Computed values

cyclo[C(CH2CH3)(SiI3)CHCHCHCH]* → cyclo[C(CH2CH3)(SiI2)CHCHCHCH]* + I* on Ni/Si-terminated NiSi(111) by RPBE//rev-vdW-DF2 (remark: not checked against measurements) → reaction energy (each species adsorbed separately) -1.34 eV